Computed values

| crystal | system | functional | remark | result |
|---|---|---|---|---|
| otherwise H-covered Si(001)-2×1 | band of the antisymmetric stretch of H bonded to Ge and Si (one mode per cell) at the reacting site after the step Cl* + H* → HCl(g) (with both atoms from the first of two neighbouring top atoms that aren't dimerised (SiH-Cl and GeH-H); each site atom also has an outer H), 2.4 nm² cell | r2SCAN+rVV10 | not checked against measurements; the product may have lower forms | out-of-plane IR intensity per cell 8.8 km/mol |
| α-cristobalite SiO2(101) with 4.9 single silanols per nm² | band of the antisymmetric C-H stretch of CH3 bonded to Al (8 modes per cell) at the reacting site after the step O-SiMe3* + Al2Me6 → O-Al2Me5* + SiMe4 (earlier: SiMe3(NMe2) binds at O-H and loses NMe2 as HNMe2), 1.6 nm² cell | DFT (PBEsol) | not checked against measurements; the product may have lower forms | out-of-plane IR intensity per cell 19 km/mol |
| amorphous InGaZnO4 surface with 6.9 OH groups per nm² | band of the bend of OH bonded to Ga (one mode per cell) at the reacting site after the step O-H* + O-AlCl2* → (O)2AlCl* + HCl (earlier: AlCl3 monomer binds at O-H and loses Cl as HCl), 1.2 nm² surface cell | DFT (PBEsol) | not checked against measurements; one small patch, and a learned potential made the glass; other bonds also changed, which the equation doesn't show; the product may have lower forms; rough, from few k-points | total in-plane IR intensity per cell (both components added) 97 km/mol |
| (0001)-oriented α-Al2O3 with a hydroxylated surface (15.3 bridging OH sites/nm²) | band of the bend of OH bonded to two Al and Ru (the lower in wavenumber of 2 such; one mode per cell) at the reacting site after the step Ru(dmbd)(CO)3 → Ru(dmbd)(CO)2* + CO (dmbd = 2,3-dimethylbutadiene), 1.4 nm² surface cell | r2SCAN+rVV10 | not checked against measurements; the product may have lower forms | out-of-plane IR intensity per cell 0.0 km/mol |
| β-Si3N4(0001) functionalized with NH2 at 6.0/nm² and NH at 6.0/nm² | band of the N-H stretch of NH bonded to Hf and Si (one mode per cell) at the reacting site after the step N-H* + N-HfCl3* → (N)2HfCl2* + HCl (earlier: HfCl4 binds at N-H and loses Cl as HCl), 1.5 nm² surface cell | r2SCAN+rVV10 | not checked against measurements; the product may have lower forms | out-of-plane IR intensity per cell 0.2 km/mol |
| bare monoclinic ZrO2(-111) | band of the C-H stretch of CH3 bonded to N (the higher in wavenumber of 2 such; one mode per cell) at the reacting site after the step SiMe3(NMe2) → SiMe3* + NMe2*, 1.3 nm² cell | DFT (PBEsol) | not checked against measurements; the product may have lower forms | out-of-plane IR intensity per cell 9.5 km/mol |
| hydroxylated monoclinic HfO2(-111) slab carrying 2.3 bridging and 2.3 terminal OH groups per square nanometer | band of the bend of OH bonded to two Hf (the 4th highest in wavenumber of 4 such; one mode per cell) at the reacting site after the step O-H* + RuCp2 → O-Ru(C5H5)* + CpH, 1.3 nm² surface cell | DFT (PBEsol) | not checked against measurements; the product may have lower forms; rough, from few k-points | total in-plane IR intensity per cell (both components added) 72 km/mol |
| clean (001) surface of Si0.5Ge0.5, 2×1-reconstructed | band of the antisymmetric deformation of CH3 bonded to Si (2 modes per cell) at the reacting site after the step SiH3CH3(g) → SiH2CH3* + H* (at the two atoms of one dimer (bare Si and bare Si)), 2.5 nm² surface cell | rev-vdW-DF2 | not checked against measurements; the product may have lower forms | out-of-plane IR intensity per cell 3.4 km/mol |